Calculated properties

Crystal & Symmetry & System & Functional & Remark & Result \\
\hline
pristine iridium (111) substrate & - & Br atom (in Br2Si; bonded to Si, and to Ir of the surface) of reacted SiBr4 (split into Br2Si (on Ir) and 2 × Br (on Ir)), 0.98 nm⁻² coverage & RPBE ΔSCF on r2SCAN+rVV10 geometries & not checked against measurements; other products may be lower & chemical shift of the bromine 3d5/2 binding energy relative to bromine bonded to silicon in SiBr$_4$ vapour, corrected by adding the work function of the adsorbate-free surface -2.05 eV \\
NH$_2$/NH-terminated amorphous Si$_3$N$_4$ (4.3 NH$_2$/nm², 4.3 NH/nm²) & - & reaction [C2H3O2]* + Mo(C6H6)2 → [C2H3O2]Mo(C6H6)* + C6H6 at a full inhibitor layer of acetic acid (bound by AcOH + NH2* → C2H3O2* + NH3; 4.3 per nm²), less one molecule per cell,, lateral cell area: 1.16 nm² & ωB97M-V//r2SCAN+rVV10 & not checked against measurements; a structure isn't fully relaxed; from a constrained structure, not a true saddle; its edge-sharing tetrahedra may be unusually reactive; one patch of a glass that a learned potential made; the slab has a lower form; the true top may be higher & transition-state energy relative to the separated reactants -0.19 eV \\
amorphous 4:2:3 indium-gallium-zinc oxide & - & In atom (with a share of the trapped electrons; neighbours O at 2.11, 2.18, 2.35, 2.42 and 2.43 Å; nearest metal Ga at 2.90 Å; 1.76 Å from the defect) at an O vacancy (charge 0; the missing O was bonded to 2 In and 1 Ga; nearest metals Ga at 1.6 Å, In at 1.8 Å, In at 1.9 Å, In at 3.1 Å and Ga at 3.3 Å) & r2SCAN & not checked against measurements; a learned potential made the glass; with the core hole its sign may differ & initial-state In 1s core-level binding energy shift relative to the In average in the defect-free film 0.47 eV; initial-state ΔBE(In 1s) vs. the same atom without the defect 0.41 eV \\
monoclinic ZrO2 & P21/c & Co on Zr's site, net spin 4 μB at charge -1 and 3 μB at charge -2 & HSE06 & - & mass-weighted structural difference ΔQ = (Σ m$_i$ ΔR_i²)^½ between charge states -1 and -2 1.93 amu^½ Å; max. atomic displacement, -1/-2 0.18 Å \\
conversion of singlet octahedral [Zn(OH)(H$_2$O)$_5$]⁺ to singlet trigonal bipyramidal [Zn(OH)(H$_2$O)$_4$]⁺ in aqueous solution & - & water gained or lost referenced to the liquid & LC-ωPBE-D3(BJ)/SMD//B3LYP-D4 with no outer waters & not checked against measurements & standard Gibbs free energy change at 25 °C -8.6 kJ mol⁻¹ \\
otherwise H-passivated Si(001)-(2×1) surface & - & band of the Ge-H stretch of GeH2 bonded to two Si (the lower in wavenumber of 2 such; one mode per cell) at the reacting site before the step Cl* + H* → HCl(g) (with one atom from each of two neighbouring top atoms that aren't dimerised (GeH-Cl and GeH-H); each site atom also has an outer H), lateral cell size 2.4 nm² & PBEsol & not checked against measurements & infrared intensity per cell for polarization perpendicular to the surface 4.4 km/mol \\
4H-SiC(0001), with one OH on each top Si atom & - & etch step (*C)3Si(OH) + HF(g) + HF(g) → (*C)3SiF + HF(g) + H2O(g) (HF replacing OH, with a second HF as the proton's relay), lateral cell area of 0.98 nm² & r2SCAN+rVV10 & on the hexagonally stacked one of this polytype's two terraces & ZPE correction to E$_a$ (from the adsorbed state) -0.02 eV; ZPE correction to E$_{TS}$ (referenced to separated reactants) 0.14 eV; ZPVE correction to the pre-reaction co-adsorption energy of both molecules 0.15 eV; zero-point energy correction to the reaction energy, from separated reactants to separated products 0.00 eV \\
wurtzite AlN & P63mc & O on N's site next to a vacancy of Al, in its lowest form at each charge & r2SCAN & the spin is unsure; not checked against measurements & relaxation volume ΔV$_{rel}$ of the 0 charge state 1.7 Å³; dE_f/dε for biaxial strain in the (001) plane, tension positive, q = 0 -59 meV/%; minimum ∂E$_{form}$/∂ε over orientations, uniaxial tension along [100] with lateral relaxation, charge state 0 -38 meV/%; maximum ∂E$_{form}$/∂ε over orientations, uniaxial tension along [100] with lateral relaxation, charge state 0 13 meV/% \\
wet-etch step in which NH$_3$ in water breaks the Si-Ge bond of the SiGe cluster model SiH$_2$(GeH$_3$)-GeH$_3$ & - & explicit solvation by 3 extra waters, 1 molar etchant, direct channel, not via an adduct & LC-ωPBE-D3(BJ)/SMD//B3LYP-D4 & this method missed its lab check & ΔG$_{RC}$ relative to isolated reactants (T = 25 °C) 26.0 kJ mol⁻¹; intermediate free energy referenced to the free reactants (bond broken, entering group bonded to the centre, 25 °C) 127.7 kJ mol⁻¹; free energy of the hydrogen-transfer transition state TS2 with respect to the isolated reactants at 25 °C 133.8 kJ mol⁻¹; ΔG of the product complex vs. separated reactants (25 °C) -5.7 kJ mol⁻¹ \\
C5H5 overlayer on Si-terminated NiSi$_2$(111) & - & simulation cell of 1.54 nm² in the surface plane & rev-vdW-DF2 & lies above a mixture of thinner and denser layers in rev-vdW-DF2 & work function of the adsorbate-covered surface at 3.3 per nm² 4.21 eV; average net Bader charge on each adsorbate at 3.3 nm^-2 -0.97 e; work function of the adsorbate-covered surface at 4.6 per nm² 4.09 eV; average net Bader charge on each adsorbate at 4.6 nm^-2 -0.96 e \\
methylated a-SiO$_2$ slab modeling SiOCH, bearing 2.8 Si-CH$_3$ groups and 1.4 OH groups per nm² & - & reaction O-[C3H9Si]* + TiBr4 → O-TiBr3* + [C3H9Si]Br at a full inhibitor layer of (dimethylamino)trimethylsilane (bound by SiMe3(NMe2) + H* → SiC3H9* + C2H7N; 0.7 per nm²), 10 Pa gas pressure, 1.45 nm² cell & transition-state theory on rev-vdW-DF2//r2SCAN+rVV10 & not checked against measurements; one patch of a glass that a learned potential made; the slab may have a lower form; with estimated vibrations & log10[k(400 °C)/s⁻¹] for the adsorbed precursor state reacting -0.7 \\
wurtzite AlN with Zn on 16.7% of the cation sites and Zr on 16.7% of the cation sites & - & (0001) film at -2% biaxial strain, one quasi-random Al32Zn8Zr8N48 cell & r2SCAN+rVV10 & the same calculation in HSE06 missed its lab check & theoretical bandgap (counting any defect levels) 2.10 eV \\
cubic diamond (C) & - & substitutional As atom, defect charge +1, concentration 1e20 cm⁻³, carrier-phonon scattering not included & HSE06 (partly with r2SCAN force constants) + T-matrix and Boltzmann transport & the same calculation in r2SCAN missed its lab check on dopants that give free carriers; from a small supercell, whose images affect the defect strongly & avg. phonon-defect relaxation rate 1/τ$_{def}$ (f = 4 THz) 1.6 ns⁻¹; avg. phonon-defect relaxation rate 1/τ$_{def}$ (f = 6 THz) 16 ns⁻¹; avg. phonon-defect relaxation rate 1/τ$_{def}$ (f = 8 THz) 220 ns⁻¹; avg. phonon-defect relaxation rate 1/τ$_{def}$ (f = 12 THz) 150 ns⁻¹; avg. phonon-defect relaxation rate 1/τ$_{def}$ (f = 16 THz) 87 ns⁻¹; avg. phonon-defect relaxation rate 1/τ$_{def}$ (f = 24 THz) 90 ns⁻¹ \\
bare a-InGaZnO$_4$ surface & - & surface Zn atom (bonded to 3 O, and to O of the adsorbate; 1.3 Å below the adsorbate-free surface's top heavy atom) beside reacted H2O2 (split into HO2 (on Zn) and H (on O)), 0.86 nm⁻² coverage & HSE06 ΔSCF on r2SCAN+rVV10 geometries & its lab check passed, but had no case like this; one small patch, and a learned potential made the glass; its calibration, in a metal, may not carry over; other products may be lower & Zn 2p3/2 binding energy (referenced to the vacuum level of the adsorbate-free surface, calibrated to one measured line) 1027.89 eV \\
tetragonal polymorph of Hf$_{0.5}$Zr$_{0.5}$O$_2$ (P42/nmc) with germanium replacing 25% of the host cations & - & relaxed lattice parameters and positions (zero stress), one Hf$_{12}$Zr$_{12}$Ge$_8$O$_{64}$ SQS, no configurational averaging & PBEsol & not checked against measurements; the tetragonal cell is distorted, and is tetragonal only on average & theoretical bandgap (counting any defect levels) 3.52 eV \\
amorphous Si$_{40}$O$_{40}$N$_{18}$C$_{10}$H$_{14}$ cell representing SiOCN with 11 at.% H & - & reaction Si-C + H2 → Si-H + H-C of one molecule with one Si-C bond, attack on one representative Si center with 1 O, 2 N and 1 C neighbors, breaking its 1.84 Å bond to C with 2 H and 2 Si neighbors at 106°, 113° and 114° to that bond & rev-vdW-DF2 on r2SCAN+rVV10 geometries & barely checked against measurements; the glass is a bond-switching model; other bonds change too; probably about 0.2 eV too low, to judge by coupled cluster on molecules & barrier height ΔE‡ relative to the infinitely separated molecule and glass 3.27 eV; barrier height from the molecule's lowest-energy configuration adjacent to the bond 3.43 eV \\